First-principles data

gallium mononitride (GaN), complex of a zinc substitutional on gallium and an arsenic substitutional on nitrogen; r2SCAN (remark: As_N–Zn_Ga can rearrange into a lower defect); metastable E(1+/2+) - E_VBM -0.35 eV